Relaxed structures from a DFT study of these cases:
- a Si vacancy with added H near the interface of SiO2 on 4H-SiC(11-20)
- a Si vacancy near the interface of SiO2 on 4H-SiC(11-20)

They can include metastable forms and reference structures, such as a clean host or a free molecule. Learned potentials proposed many of the starting structures, and made any amorphous part.

A periodic cell (C80H5O57Si105, charge -3), relaxed in HSE06:
247
Lattice="10.6618 0 0 0 10.0772 0 0.455 0.5969 26.1351" pbc="T T T"
C 8.105 2.108 0.537
Si 2.802 0.142 0.635
C 2.831 2.068 0.586
C 6.417 9.512 0.623
Si 8.119 0.202 0.736
Si 4.573 5.181 0.742
C 4.551 7.069 0.664
C 10.051 7.215 0.746
Si 6.344 7.613 0.681
Si 1.027 2.628 0.779
Si 6.331 2.719 0.787
C 0.936 4.524 0.786
C 6.338 4.59 0.833
Si 9.923 5.344 0.804
C 1.078 9.506 0.755
Si 1.175 7.663 0.905
Si 5.45 0.139 2.177
Si 0.129 0.162 2.238
Si 3.697 2.658 2.199
Si 9.021 2.721 2.156
C 3.685 4.542 2.246
C 7.273 7.099 2.227
C 3.674 9.608 2.197
C 9.017 9.65 2.235
C 0.121 2.047 2.261
C 5.461 2.027 2.26
C 9.029 4.612 2.271
Si 1.912 5.152 2.304
Si 7.252 5.216 2.329
Si 3.721 7.704 2.264
Si 9.049 7.763 2.25
C 1.985 7.023 2.376
C 2.792 2.05 3.736
C 8.132 2.079 3.716
C 6.358 9.607 3.725
Si 2.801 0.158 3.762
Si 8.128 0.187 3.775
Si 1.011 2.672 3.807
Si 6.35 2.673 3.797
C 1.017 4.553 3.818
C 6.349 4.563 3.815
Si 4.579 5.19 3.798
Si 9.911 5.205 3.817
C 4.615 7.091 3.774
C 9.918 7.107 3.781
Si 1.038 7.711 3.839
Si 6.382 7.723 3.782
C 1.028 9.601 3.763
Si 0.132 0.16 5.323
Si 5.465 0.158 5.301
C 0.125 2.05 5.32
C 5.461 2.051 5.31
Si 3.683 2.675 5.305
Si 9.014 2.687 5.306
C 3.687 4.565 5.312
C 9.018 4.573 5.314
C 1.925 7.09 5.345
C 7.256 7.095 5.307
Si 3.701 7.715 5.324
Si 9.027 7.725 5.332
C 3.689 9.604 5.288
C 9.013 9.616 5.295
Si 1.913 5.194 5.355
Si 7.244 5.198 5.353
Si 2.795 0.16 6.849
C 2.79 2.054 6.823
C 8.123 2.057 6.825
C 4.588 7.092 6.835
C 9.917 7.097 6.842
C 1.02 9.608 6.843
C 6.352 9.606 6.824
Si 8.129 0.165 6.857
Si 1.011 2.68 6.879
Si 6.349 2.679 6.869
C 1.019 4.567 6.86
C 6.351 4.567 6.859
Si 4.578 5.196 6.869
Si 9.906 5.2 6.868
Si 1.027 7.718 6.884
Si 6.364 7.716 6.862
C 5.452 2.054 8.38
C 10.784 2.058 8.396
Si 3.678 2.681 8.384
Si 9.006 2.694 8.404
C 3.675 4.569 8.374
C 9.028 4.576 8.355
Si 1.9 5.199 8.421
Si 7.255 5.193 8.418
C 1.919 7.096 8.39
C 7.255 7.092 8.372
Si 3.693 7.716 8.388
Si 9.032 7.713 8.412
C 3.683 9.606 8.366
C 9.016 9.602 8.365
Si 5.46 10.238 8.39
Si 10.785 10.243 8.406
C 8.109 2.033 9.897
C 2.784 2.053 9.891
Si 6.356 2.692 9.94
C 1.024 4.572 9.936
C 6.333 4.575 9.915
Si 4.585 5.196 9.925
C 4.594 7.091 9.887
C 9.924 7.091 9.912
Si 1.018 7.716 9.947
Si 6.377 7.71 9.933
C 1.012 9.614 9.921
C 6.343 9.6 9.903
Si 2.784 10.238 9.924
Si 8.121 10.24 9.922
Si 1.003 2.692 9.967
Si 9.885 5.186 9.985
C 8.958 4.516 11.332
Si 3.677 2.686 11.429
C 3.698 4.565 11.439
C 1.934 7.106 11.447
C 7.289 7.092 11.431
Si 3.699 7.708 11.426
C 3.684 9.6 11.438
C 8.998 9.617 11.426
C 5.448 2.062 11.463
C 10.77 2.078 11.498
Si 8.996 2.741 11.465
Si 1.922 5.214 11.483
Si 7.312 5.182 11.476
Si 9.091 7.689 11.521
Si 5.449 10.248 11.451
Si 10.768 10.258 11.482
C 2.747 2.039 12.893
C 4.655 7.036 12.883
Si 6.404 7.724 12.942
C 8.087 2.038 12.988
Si 6.353 2.696 13.027
C 6.373 4.567 13.013
Si 4.612 5.157 12.99
C 9.976 7.23 13.003
Si 1.016 7.745 12.999
C 1.026 9.644 12.997
C 6.308 9.623 12.971
Si 2.769 10.246 12.975
Si 8.098 10.228 12.977
Si 1.013 2.733 13.053
C 1.179 4.596 13.053
H 10.804 4.983 13.059
Si 3.577 2.609 14.408
Si 8.966 2.776 14.447
Si 3.858 7.692 14.371
C 5.363 2.051 14.549
Si 7.34 5.281 14.496
C 2.087 7.22 14.51
C 7.272 7.162 14.482
Si 9.059 7.683 14.475
C 3.727 9.537 14.463
C 8.972 9.566 14.475
Si 10.679 10.228 14.484
C 10.729 2.044 14.568
C 3.727 4.507 14.574
C 8.946 4.552 14.593
Si 1.991 5.335 14.577
Si 5.457 10.229 14.556
H 8.492 10.005 15.355
H 2.895 2.094 15.612
O 4.746 7.3 15.724
O 5.515 2.728 15.834
O 0.953 5.088 15.793
Si 9.978 5.302 15.837
O 0.562 9.482 15.847
O 3.054 9.5 15.768
O 6.194 9.471 15.822
Si 4.99 4.307 15.937
O 6.363 5.12 15.855
O 9.692 6.932 15.856
Si 6.302 7.817 15.914
Si 1.779 8.425 15.9
O 8.529 2.229 16.001
O 0.396 2.44 15.95
Si 9.749 2.829 16.894
O 9.711 4.426 17.249
O 1.688 7.668 17.335
O 4.333 4.571 17.405
O 6.897 7.526 17.428
O 9.796 2.084 18.328
Si 4.543 4.26 18.943
Si 1.719 7.812 18.915
Si 7.138 8.153 18.884
O 8.584 8.896 18.993
O 5.839 9.095 19.179
O 4.095 2.76 19.286
O 3.299 8.012 19.265
O 6.09 4.381 19.379
O 0.622 8.93 19.363
O 3.635 10.409 19.667
Si 9.347 2.145 19.848
O 1.377 6.496 19.819
O 3.679 5.241 19.878
Si 4.387 9.025 19.866
Si 9.824 9.241 19.986
O 7.793 2.512 20.07
O 7.169 7.119 20.134
Si 3.322 1.762 20.249
O 1.748 2.085 20.259
O 9.672 0.693 20.451
Si 6.894 3.724 20.61
O 10.16 3.213 20.755
Si 2.436 5.722 20.767
Si 0.984 3.028 21.317
O 7.742 4.898 21.311
O 9.732 8.457 21.397
O 4.594 8.666 21.434
O 1.685 4.471 21.45
Si 7.171 6.38 21.559
O 3.754 1.809 21.806
O 5.881 3.225 21.751
O 3.026 6.62 21.99
O 5.661 6.376 22.163
Si 4.405 7.375 22.379
Si 5.035 2.23 22.668
O 8.109 7.029 22.708
O 1.026 2.327 22.792
Si 8.99 8.373 22.814
O 5.91 0.94 23.026
O 7.99 9.588 23.157
O 4.386 7.875 23.914
Si 7.202 0.67 23.955
O 8.093 2.025 23.962
O 4.554 2.939 24.027
O 10.124 8.286 23.975
O 10.05 3.768 24.077
Si 0.871 3.139 24.176
O 2.236 4.022 24.361
O 7.606 4.554 24.462
Si 8.656 3.3 24.783
Si 3.652 3.662 25.137
Si 3.958 8.335 25.392
Si 10.299 8.971 25.423
O 6.487 10.471 25.407
Si 7.772 5.783 25.536
O 7.447 7.401 25.482
O 0.962 9.947 25.546
O 3.87 9.973 25.492
O 9.146 10.104 25.544
O 0.777 2.446 25.637
O 4.324 5.089 25.551
H 6.022 2.892 25.746
O 9.382 5.643 25.697
O 2.468 7.738 25.714
H 1.916 5.521 26.053

A periodic cell (C80H5O57Si105, charge -2, net moment 1 μB), relaxed in HSE06:
247
Lattice="10.6618 0 0 0 10.0772 0 0.455 0.5969 26.1351" pbc="T T T"
C 8.104 2.108 0.539
Si 2.801 0.143 0.634
C 2.829 2.068 0.589
C 6.416 9.513 0.623
Si 8.117 0.203 0.734
Si 4.572 5.181 0.74
C 4.55 7.069 0.666
C 10.05 7.215 0.748
Si 6.343 7.614 0.679
Si 1.025 2.628 0.778
Si 6.331 2.72 0.786
C 0.935 4.525 0.787
C 6.337 4.59 0.833
Si 9.922 5.345 0.802
C 1.078 9.507 0.757
Si 1.174 7.663 0.904
Si 5.449 0.14 2.174
Si 0.127 0.163 2.236
Si 3.697 2.659 2.197
Si 9.02 2.721 2.153
C 3.684 4.543 2.247
C 7.272 7.1 2.228
Si 9.048 7.764 2.248
C 3.673 9.609 2.199
C 9.016 9.651 2.237
C 0.12 2.048 2.264
C 5.46 2.028 2.263
C 9.028 4.613 2.272
Si 1.912 5.153 2.301
Si 7.251 5.217 2.326
Si 3.719 7.705 2.262
C 1.984 7.024 2.378
C 2.791 2.051 3.739
C 8.131 2.08 3.719
C 6.356 9.608 3.726
Si 2.8 0.16 3.759
Si 8.127 0.188 3.772
Si 1.01 2.673 3.805
Si 6.349 2.674 3.794
C 1.017 4.554 3.819
C 6.348 4.565 3.816
Si 4.578 5.191 3.794
Si 9.911 5.206 3.814
C 4.614 7.092 3.776
C 9.917 7.108 3.783
Si 1.036 7.712 3.835
Si 6.381 7.724 3.778
C 1.027 9.602 3.765
Si 0.131 0.162 5.319
Si 5.464 0.16 5.296
C 0.125 2.052 5.323
C 5.46 2.052 5.313
Si 3.683 2.676 5.301
Si 9.014 2.688 5.302
C 3.686 4.567 5.314
C 9.017 4.574 5.317
Si 1.913 5.195 5.349
Si 7.243 5.199 5.348
C 1.924 7.092 5.347
C 7.255 7.096 5.309
Si 3.7 7.716 5.319
Si 9.025 7.726 5.327
C 3.688 9.606 5.29
C 9.012 9.618 5.297
Si 2.796 0.162 6.844
C 2.79 2.055 6.827
C 8.123 2.059 6.829
C 4.586 7.093 6.838
C 9.916 7.099 6.844
C 1.019 9.61 6.845
C 6.351 9.608 6.827
Si 8.127 0.167 6.851
Si 1.012 2.682 6.873
Si 6.348 2.681 6.864
C 1.02 4.569 6.862
C 6.351 4.569 6.861
Si 4.578 5.197 6.864
Si 9.906 5.201 6.862
Si 1.027 7.72 6.878
Si 6.362 7.718 6.856
C 5.453 2.057 8.384
C 10.785 2.061 8.399
Si 3.678 2.682 8.38
Si 9.006 2.694 8.399
C 3.677 4.57 8.377
C 9.027 4.577 8.358
Si 1.903 5.2 8.412
Si 7.253 5.194 8.411
C 1.918 7.098 8.393
C 7.252 7.094 8.374
Si 3.693 7.718 8.382
Si 9.028 7.716 8.398
C 3.683 9.607 8.368
C 9.014 9.606 8.37
Si 5.46 10.241 8.384
Si 10.786 10.246 8.398
C 8.113 2.039 9.908
C 2.783 2.055 9.894
Si 6.353 2.691 9.939
C 1.023 4.575 9.934
C 6.338 4.575 9.919
Si 4.587 5.196 9.92
C 4.591 7.091 9.889
C 9.922 7.096 9.911
Si 1.021 7.723 9.936
Si 6.37 7.714 9.923
C 1.012 9.618 9.923
C 6.343 9.604 9.907
Si 2.787 10.241 9.918
Si 8.12 10.245 9.917
Si 1.005 2.693 9.962
Si 9.884 5.185 9.97
C 8.973 4.538 11.348
Si 3.671 2.684 11.431
C 3.701 4.565 11.443
C 1.931 7.107 11.449
C 7.282 7.097 11.433
Si 3.705 7.708 11.424
C 3.68 9.599 11.441
C 9.004 9.619 11.438
C 5.445 2.064 11.468
C 10.769 2.082 11.502
Si 8.998 2.751 11.466
Si 1.92 5.217 11.467
Si 7.307 5.181 11.471
Si 9.054 7.724 11.463
Si 5.446 10.252 11.45
Si 10.773 10.267 11.473
C 2.738 2.031 12.9
C 4.653 7.037 12.888
Si 6.397 7.73 12.947
C 8.088 2.047 12.991
Si 6.347 2.697 13.028
C 6.375 4.57 13.016
Si 4.611 5.156 12.997
H 9.917 6.089 12.976
C 9.966 7.189 13.005
Si 1.072 7.751 13.006
C 1.006 9.629 12.998
C 6.307 9.627 12.974
Si 2.766 10.239 12.976
Si 8.089 10.24 12.978
Si 0.998 2.73 13.06
C 1.306 4.561 13.067
Si 3.573 2.608 14.416
Si 8.97 2.788 14.445
Si 3.863 7.693 14.38
Si 7.337 5.278 14.504
C 2.086 7.223 14.525
C 7.265 7.164 14.492
Si 9.028 7.698 14.528
C 3.721 9.536 14.468
C 8.983 9.562 14.46
Si 10.685 10.235 14.494
C 10.725 2.046 14.576
C 5.361 2.052 14.552
C 3.736 4.507 14.587
C 8.967 4.574 14.576
Si 2.003 5.34 14.613
Si 5.453 10.231 14.56
H 8.497 9.976 15.349
H 2.891 2.098 15.623
O 4.744 7.297 15.731
O 5.52 2.72 15.837
O 0.959 5.089 15.816
O 0.559 9.481 15.849
O 3.054 9.506 15.773
O 6.194 9.472 15.821
O 6.377 5.107 15.861
Si 9.984 5.29 15.856
O 9.703 6.928 15.854
Si 6.294 7.82 15.937
Si 1.783 8.432 15.925
O 8.518 2.246 15.988
O 0.384 2.438 15.956
Si 5 4.297 15.959
Si 9.735 2.816 16.909
O 9.697 4.417 17.25
O 1.688 7.667 17.345
O 4.341 4.567 17.414
O 6.908 7.526 17.431
O 9.768 2.069 18.331
Si 1.72 7.81 18.934
Si 7.142 8.148 18.901
Si 4.543 4.26 18.962
O 8.587 8.892 18.995
O 5.839 9.083 19.178
O 4.075 2.768 19.297
O 3.298 8.018 19.267
O 6.093 4.37 19.383
O 0.619 8.928 19.365
O 3.649 10.412 19.667
O 1.376 6.491 19.826
Si 9.339 2.137 19.865
O 3.685 5.258 19.878
Si 4.389 9.024 19.875
Si 9.823 9.235 19.998
O 7.786 2.501 20.087
O 7.175 7.108 20.14
Si 3.316 1.757 20.259
O 1.739 2.064 20.263
O 9.673 0.686 20.46
Si 6.89 3.717 20.623
O 10.162 3.212 20.748
Si 2.438 5.718 20.776
Si 0.983 3.017 21.319
O 7.742 4.89 21.32
O 1.696 4.456 21.444
O 9.729 8.444 21.401
O 4.595 8.663 21.44
Si 7.171 6.372 21.57
O 3.745 1.805 21.814
O 5.868 3.226 21.756
O 3.023 6.619 21.997
O 5.658 6.37 22.165
Si 4.405 7.37 22.386
Si 5.029 2.224 22.674
O 8.106 7.023 22.718
O 1.02 2.322 22.794
Si 8.989 8.367 22.821
O 5.909 0.935 23.024
O 7.992 9.586 23.157
O 4.388 7.872 23.919
Si 7.201 0.667 23.953
O 8.09 2.023 23.962
O 4.552 2.929 24.036
O 10.126 8.282 23.978
O 10.048 3.768 24.078
Si 0.867 3.136 24.178
O 2.233 4.018 24.362
O 7.602 4.553 24.462
Si 8.654 3.299 24.781
Si 3.649 3.661 25.138
Si 3.957 8.336 25.393
Si 10.299 8.971 25.423
O 6.486 10.47 25.407
Si 7.771 5.783 25.534
O 7.446 7.401 25.484
O 0.962 9.946 25.549
O 3.869 9.973 25.494
O 9.146 10.103 25.546
O 0.773 2.445 25.641
O 4.322 5.088 25.552
H 6.019 2.889 25.748
O 9.38 5.644 25.698
O 2.468 7.737 25.717
H 1.915 5.521 26.053
